First-principles data

AuNb$_{2}$S$_{4}$ in P3m1; r2SCAN+rVV10; electrons per atom (filled shells, Au 5d): 9.6; band centre from the Fermi level (filled shells, Au 5d): -3.83 eV; electrons per atom (filled shells, Nb 4d): 4.1; band centre from the Fermi level (filled shells, Nb 4d): -3.08 eV; electrons per atom (filled shells, S 3p): 4.4; band centre from the Fermi level (filled shells, S 3p): -3.76 eV
Sr$_{4}$YIn$_{5}$ in P4/mmm; r²SCAN; electrons per atom (filled shells, Y 4d): 2.0; band centre from the Fermi level (filled shells, Y 4d): -1.96 eV; electrons per atom (filled shells, In 5s): 1.5; band centre from the Fermi level (filled shells, In 5s): -5.27 eV; electrons per atom (filled shells, In 5p): 2.6; band centre from the Fermi level (filled shells, In 5p): -1.39 eV
Na11Zn2O8 in Pmm2; r²SCAN; states at the Fermi level: 0.34 per eV per atom
LaPtAu in Pmma; r²SCAN; states at the Fermi level per eV per atom of its element (La 5d): 0.55; states at the Fermi level per eV per atom of its element (La 4f): 0.057; states at the Fermi level per eV per atom of its element (Pt 5d): 0.14; states at the Fermi level per eV per atom of its element (Au 5d): 0.060
orthorhombic perovskite KCdF$_{3}$; r²SCAN; field gradient Vzz (K): -1.11 ×10²¹ V/m²; field gradient's asymmetry (K): 0.38; quadrupole coupling size (K): 1.62 MHz; highest NQR line (K): 0.831 MHz; field gradient Vzz (Cd): 0.60 ×10²¹ V/m²; field gradient's asymmetry (Cd): 0.99
YbAg2 in Imma; r²SCAN; electrons per atom (filled shells, Yb 5d): 1.8; band centre from the Fermi level (filled shells, Yb 5d): -2.67 eV; electrons per atom (filled shells, Yb 4f): 13.8; band centre from the Fermi level (filled shells, Yb 4f): -0.30 eV; electrons per atom (filled shells, Ag 4d): 9.8; band centre from the Fermi level (filled shells, Ag 4d): -5.10 eV
ScTaRh$_{2}$Bi$_{2}$ in Pmn2$_{1}$; r²SCAN; electrons per atom (filled shells, Bi 6s): 1.6; band centre from the valence band top (filled shells, Bi 6s): -11.72 eV; electrons per atom (filled shells, Bi 6p): 3.6; band centre from the valence band top (filled shells, Bi 6p): -3.50 eV
Cs3Cu2I5 in Pnma; r2SCAN+rVV10; formation energy: -1.2 eV per atom
BaAlSn in P-6m2; r²SCAN; quadrupole coupling size (Al): 0.646 MHz; highest NQR line (Al): 0.194 MHz; field gradient Vzz (Sn): -4.67 ×10²¹ V/m²; field gradient's asymmetry (Sn): 0.00
CaMg(TeO$_{3}$)$_{2}$ in C2/c; r²SCAN; field gradient Vzz (Ca): 4.70 ×10²¹ V/m²; field gradient's asymmetry (Ca): 0.31; quadrupole coupling size (Ca): 4.64 MHz; highest NQR line (Ca): 0.983 MHz; field gradient Vzz (Mg): 1.76 ×10²¹ V/m²; field gradient's asymmetry (Mg): 0.44
Ag$_{3}$Al in Pmmn; r²SCAN; elastic constant (C44): 8.9 GPa; elastic constant (C55): 29.6 GPa; elastic constant (C66): 25.9 GPa
TaNi2TeSe in Pnma; r2SCAN+rVV10; states at the Fermi level per eV per atom of its element (Ni 3d): 0.63; states at the Fermi level per eV per atom of its element (Ta 5d): 0.59; states at the Fermi level per eV per atom of its element (Te 5s): 0.009; states at the Fermi level per eV per atom of its element (Te 5p): 0.35; states at the Fermi level per eV per atom of its element (Se 4p): 0.24
TiNbPd$_{14}$ in P4/mmm; r²SCAN; unscreened plasma energy of free electrons: 4.16 eV; least unscreened plasma energy over polarisations: 3.41 eV; lowest plasmon: 8.41 eV; plasmonic quality −ε1/ε2 at 633 nm: 0.29; sunlight absorbed by an opaque piece: 34 %; daylight through a 10 nm film: 14 %
Y$_{4}$BSeS$_{2}$ in I-4m2; r²SCAN; resistivity times mean free path along worst axis: 35.0 ×10⁻¹⁶ Ω m²
TmCuW$_{2}$O$_{8}$ in P2/c; r²SCAN; formation energy: -2.5 eV per atom
BiCoIrO6 in P42nm; r2SCAN+U; electron mass (in the ab plane): 0.38 m_e; electron mass (along c): 0.18 m_e
RbBa$_{2}$V$_{2}$F$_{11}$ in I4/mmm; r2SCAN+U; calculated band gap: 1.8 eV
HgRuF$_{6}$ in P-1; HSE06; calculated band gap: 2.0 eV
HfMnAl2 in Cmcm; r²SCAN; formation energy: -0.4 eV per atom
C2H5AgN2O5 in No. 4; r2SCAN+rVV10 shifted to the HSE06 gap; refractive index at long wavelengths: 1.73; electronic permittivity: 2.99; refractive index at 589 nm: 1.76; birefringence at long wavelengths: 0.142; birefringence at 589 nm: 0.151; Abbe number: 37
MgPt$_{9}$Zn$_{2}$ in P4/mmm; r²SCAN; plasma frequency: 5.82 eV; rms Fermi velocity: 4.54 ×10⁵ m/s; resistivity times mean free path: 7.54 ×10⁻¹⁶ Ω m²; lowest plasma frequency: 5.42 eV; highest plasma frequency: 6.01 eV; resistivity times mean free path along best axis: 7.10 ×10⁻¹⁶ Ω m²
MgTiB$_{4}$ in Immm; r²SCAN (remark: metallic, and in good metals electrons carry most of the heat); bulk over shear modulus: 1.04; longitudinal sound speed: 11.4 km/s; transverse sound speed: 7.40 km/s; mean sound speed: 8.11 km/s; Debye temperature: 1162 K; minimum lattice thermal conductivity: 3.4 W/(m K)
PbV$_{2}$O$_{6}$ in Pnma; r²SCAN; bulk over shear modulus: 2.15; longitudinal sound speed: 4.75 km/s; transverse sound speed: 2.54 km/s; mean sound speed: 2.84 km/s; Debye temperature: 363 K; minimum lattice thermal conductivity: 1.0 W/(m K)
LaYNiCu in F-43m; r²SCAN; permittivity at 633 nm (ε1): 0.59; permittivity at 633 nm (ε2): 13
K2V3Br8 in C2/m; r2SCAN+U+rVV10; calculated band gap: 3.0 eV
RuPdAl$_{2}$ in P4/mmm; r²SCAN; bulk modulus: 195 GPa
Co2Ni5Pd in Pbam; r²SCAN; states at the Fermi level per eV per atom of its element (Co 3d): 1.55; states at the Fermi level per eV per atom of its element (Ni 3d): 1.17; states at the Fermi level per eV per atom of its element (Pd 4d): 0.46
La2IBr2 in C2/m; r2SCAN+rVV10; electrons per atom (filled shells, Br 4p): 5.1; band centre from the Fermi level (filled shells, Br 4p): -6.00 eV
K$_{2}$PbPuTe$_{4}$ in P2/m; r2SCAN+rVV10; nearest neighbours (Pu–Te): 3.04 Å; nearest neighbours (Pb–Te): 3.22 Å; nearest neighbours (K–Te): 3.44 Å
Sr$_{2}$TiO$_{3}$F$_{2}$ in P4/nmm; r2SCAN shifted to the HSE06 gap; refractive index at long wavelengths: 1.82; electronic permittivity: 3.30; refractive index at 589 nm: 1.85; birefringence at long wavelengths: 0.002; birefringence at 589 nm: 0.011; Abbe number: 34
Sr$_{2}$Pd$_{3}$ZnAl$_{4}$ in P-4m2; r²SCAN; resistivity times mean free path along worst axis: 28.2 ×10⁻¹⁶ Ω m²
Li2IrO4 in C2/m; r²SCAN; volume: 11 Å³ per atom